First-principles data

| Formula | Symmetry | System | Method | Remark | Result |
|---|---|---|---|---|---|
| ordered MgTe₀.₇₅S₀.₂₅ | P-43m | - | r2SCAN meta-GGA | - | D_calc 3.479 g cm⁻³; mean nearest-neighbour (NN) spacing 2.612 Å; length of lattice vector a 6.252 Å; mean bond length at the Te site for 4-fold coordination 2.779 Å; mean bond length at the S site for 4-fold coordination 2.511 Å |
| ordered AuIn₀.₅Ga₀.₅O₂ | Pnnm | - | GGA-PBEsol | - | V/N 13.2 Å³ per atom |
| Ti2Au2InGa3 | Fmmm | - | GGA-PBEsol | - | polycrystalline longitudinal sound velocity 4.360 km s⁻¹; transverse acoustic velocity vT in polycrystalline form 2.235 km s⁻¹; θD from elastic constants 293.0 K |
| SrCu₃Ag₂ | Imm2 | - | PBEsol+D3(BJ) | - | formation enthalpy 0.08 eV/atom |
| ordered Hf₀.₇₅Ti₀.₂₅NBr | Pm | - | DFT-LDA | doubtful: it includes the strain energy of another functional's geometry | energy relative to the composition-weighted average of TiNBr and HfNBr in their R-3m forms 13.30 meV per atom |
| ZrIr2Zn | P4/mmm | +0.75% biaxial strain in the (110) plane | r²SCAN+SOC | - | V/N 15.7 Å³ per atom |
| RhAlBr₆ | C2 | lattice parameters set to RhAlCl₆ values | HSE06+D3 | without LO-TO splitting | highest Γ-point phonon frequency 355 cm⁻¹ |
| Cu3Au-type Pt₃Cd | - | lattice parameters set to Pt₃Ag values | r2SCAN meta-GGA | doubtful: differences from other cells or methods may come from unequal k-meshes, smearings or other settings | min. optical phonon freq. at Γ (imag. as negative) 119.3 cm⁻¹ |
| Sc6Se3Te2O | C2/m | - | r2SCAN meta-GGA | - | D(E) averaged from about 0.4 eV below to about 0.4 eV above EF 0.531 states/eV per atom; maximum zone-centre vibrational frequency of the computational cell 334.4 cm⁻¹; energy relative to the composition-weighted average of Sc₂SeTe and Sc₂SeO in their R-3m forms 86.85 meV per atom |
| TaPd₂P₂ | P-3m1 | lattice parameters set to ZrPd₂P₂ values | r2SCAN meta-GGA | - | mean nearest-neighbour (NN) spacing 2.424 Å; mean distance d_avg of the 6 nearest atoms from the Ta site 2.674 Å |
| Ga₃AlN₃Sb | Cm | -1.2% (001) biaxial strain | r2SCAN meta-GGA | - | D(E) averaged from about 0.2 eV below to about 0.2 eV above EF 0.036 states/eV per atom; elastic strain energy 2.371 meV per atom; avg. in-plane stress (+ = tension) -2.202 GPa |
| LaAuO | P4/nmm | - | DFT-LDA | - | electron effective mass 0.30 m0 |
| IrRh | R-3m | - | GGA-PBEsol | without LO-TO splitting | highest Γ-point phonon frequency 228 cm⁻¹ |
| Ba₂Sb | I4/mmm | uniaxially strained by -1.5% along [110] | r2SCAN meta-GGA | doubtful | D(E) averaged from about 0.2 eV below to about 0.2 eV above EF 0.461 states/eV per atom |
| Nb2CN | P3m1 | - | r2SCAN meta-GGA | - | D(E) averaged from about 0.2 eV below to about 0.2 eV above EF 0.643 states/eV per atom |
| SrRu₂SiP | I4mm | - | HISS+SOC | - | theoretical band gap 0.00 eV |
| HfReB₂ | Amm2 | - | PET-OMAD-S (machine-learned potential) | - | V/N 11.0 Å³ per atom |
| EuAgSeF | P4/nmm | +2% uniaxial strain along [110] | PET-OMat-S (machine-learned potential) | without LO-TO splitting | highest Γ-point phonon frequency 259 cm⁻¹ |
| AgSnGaF₆ | P312 | at p = 15 GPa | PET-OMat-S (machine-learned potential) | - | V/N 13.0 Å³ per atom |
| TaNb₂HfN₄ | Pmm2 | - | TM | - | formation enthalpy -1.32 eV/atom |
| TiTaNbIr | F-43m | - | PBEsol+DMFT | - | largest lasting magnetic moment of any d shell in the paramagnetic regime 0.163 μB; largest instantaneous d-shell moment m_inst 1.727 μB; effective mass enhancement 1.100 |
| Cs₃SO₄F | P-43m | - | DFT-LDA | - | min. optical phonon freq. at Γ (imag. as negative) -37.47 cm⁻¹ |
| FrRb2H3 | P-3m1 | - | r2SCAN meta-GGA | - | ε∞ (isotropic average) 2.847; n_avg (long-wavelength limit, mean over directions) 1.687; birefringence (ne − no) -0.002 |
| CdMn2ZrO6 | R3 | - | OFR2 | doubtful | mh* (harmonic average over directions) 1.088 m0 |